First-principles data

## monoclinic Si3Ge3N8 (Pm, No. 6)
DFT (r2SCAN) results
computed Eg: 3.87 eV

## monoclinic MoCrSiGe(0 0 1) slab (P21, No. 4), film thickness 4.8 Å
DFT-PBE results
specific surface energy: 1.59 J/m²

## HfZrTi3MoN6 (Cm)
PET-OMat-S (machine-learned potential) results
shear sound speed (polycrystalline): 4.120 km s⁻¹
Debye temperature from elastic wave velocities: 623.2 K

## orthorhombic TiIrSi (Pnma, No. 62), neutral Ir vacancy, 24-atom simulation cell, with respect to the elemental phases
DFT-PBE results
remark: doubtful: it includes the strain energy of another functional's geometry
E_f: 2.75 eV

## orthorhombic In3GaP4 (Amm2, No. 38)
DFT-PBEsol results
Debye temperature from elastic wave velocities: 318.4 K

## MoWP2Br2, sheet
DFT-PBEsol results
remark: doubtful: it includes the strain energy of another functional's geometry
mixing enthalpy ΔH_mix with respect to MoPBr and WPBr in the same 2D structure: -3.273 meV atom⁻¹

## TiSnS2Se2 (P2/m), sheet, 2 layers
PBE+D3(BJ) results
DOS near EF (about ±0.2 eV): 0.231 states/eV per atom

## cubic Cs2InTlH6 (Fm-3m, No. 225)
RPBE results
computed E_gap (HOMO-LUMO): 0.029 eV

## SnGeHf2O6, Nb substituting for Hf in a sheet, 1 in 6
DFT (LDA) results
total spin magnetic moment of the cell: 1 μ_B
largest atomic spin magnetic moment: 0.517 μ_B

## B2 HfCo(1 1 0) slab, film thickness 6.6 Å
DFT-PBEsol results
remark: doubtful
DOS near EF (about ±0.2 eV): 0.659 states/eV per atom
largest atomic spin magnetic moment: 0.000 μ_B

## tetragonal zirconium silicon sulfide(1 0 0) slab (P4/nmm, No. 129), film thickness 5.3 Å
DFT (r2SCAN) results
average nearest-neighbor distance: 2.551 Å
extent of the slab's atomic coordinates along the surface normal: 3.602 Å
separation of the closest pair of atoms: 2.473 Å

## LiNbO3-type lithium tantalate
DFT-PBE results
computed Eg: 3.67 eV
experiment: band gap = 4.6 eV

## AlInN2 (P-4m2)
DFT-PBEsol results
density ρ: 5.523 g/cc
average nearest-neighbor distance: 1.975 Å
average distance from In to its 4 nearest neighbors: 2.139 Å
average distance from Al to its 4 nearest neighbors: 1.921 Å

## orthorhombic TiPdSi2(1 0 0) slab (Pmn21, No. 31), film thickness 3.9 Å
DFT-PBE results
average nearest-neighbor distance: 2.484 Å
extent of the slab's atomic coordinates along the surface normal: 2.361 Å
separation of the closest pair of atoms: 2.469 Å

## monoclinic Nb3W3C5 (Cm, No. 8), B-on-C substitution (site 1 of 3), 6.67% B doping
DFT-PBE results
DOS near EF (about ±0.4 eV): 0.416 states/eV per atom

## TiNbAl6 (C2/m), neutral Al vacancy (next to 8 Al, 1 Nb and 3 Ti), 24-atom cell
DFT (LDA) results
DOS near EF (about ±0.4 eV): 0.501 states/eV per atom

## tetragonal KAlTe2(1 0 1) slab (I4/mcm, No. 140), film thickness 8.0 Å
HSE06@PBE results
computed Eg: 2.75 eV

## InGaAs2 (P3m1), (11-20) surface, 8.4 Å film
RPBE results
computed Eg^dir: 1.188 eV
experiment: Ga0.5In0.5As (alloy, F-43m): band gap = 0.72 eV (polycrystal, 300 K, direct, n = 5e16 to 2.5e18 cm-3, photoconductivity)

## In2Ga2Te3Se, isolated sheet
PET-MAD-S 1.6 (machine-learned potential) results
ΔHf: -0.49 eV/atom

## orthorhombic CaAg(0 1 0) slab (Cmcm, No. 63), film thickness 17.1 Å
DFT (LDA) results
remark: doubtful
DOS near EF (about ±0.2 eV): 0.640 states/eV per atom

## trigonal TiNbCN(11-20) slab (P3m1, No. 156), film thickness 7.4 Å
DFT-PBEsol results
DOS near EF (about ±0.2 eV): 0.615 states/eV per atom

## tetragonal Co2HfSi2(1 0 0) slab (I4/mmm, No. 139), film thickness 3.7 Å
PW91 results
remark: doubtful: it includes the strain energy of another functional's geometry
specific surface energy: 2.43 J/m²

## rhombohedral Sb2STe2 (R3m, No. 160), isolated sheet, 2L
PBE0@PBE results
computed Eg^dir: 1.149 eV

## rhombohedral LaYAl2O6 (R32, No. 155), neutral Al vacancy, 40-atom simulation cell, with respect to the elemental phases
DFT-PBE results
E_f: 11.60 eV

## rhombohedral sodium bismuth sulfide (R-3m, No. 166)
MACE-MPA-0 (machine-learned potential) results
mean atomic volume: 24.5 Å³ per atom

## cubic InBTeF4(1 1 0) slab (F-43m, No. 216), film thickness 10.9 Å
DFT-PBE results
remark: doubtful: the cells may differ in a second way, such as a distortion that only some of them made, so their differences needn't come from the stated change
specific surface energy: -0.77 J/m²

## cubic SnGe (F-43m, No. 216)
DFT-PBE results
lattice constant a: 6.206 Å

## monoclinic W2Mo2SSe7 (Cm, No. 8), vanadium-on-Mo substitution (site 2 of 2), 12.5% V doping
r2SCAN+D3(BJ) results
remark: doubtful
total spin magnetic moment of the cell: 0.200 μ_B
largest atomic spin magnetic moment: 0.090 μ_B

## TiO (P-62m), (10-10) surface, 11.6 Å film
DFT (LDA) results
vacuum work function: 3.59 eV
experiment: TiO (phase not stated): work function = 4.7 eV (photoemission spectroscopy)

## ZrV2N3 (P-3m1), (10-10) surface, 10.5 Å film
DFT (r2SCAN) results
vacuum work function: 4.35 eV

## rhombohedral Pb5S3SeTe (R3m, No. 160), Bi-on-Pb substitution (site 1 of 5), site fraction 1/20
DFT-PBEsol results
substitutional energy: 0.77 eV

## cubic calcium hexaboride(1 1 0) slab (Pm-3m, No. 221), film thickness 8.8 Å
DFT (r2SCAN) results
specific surface energy: 3.14 J/m²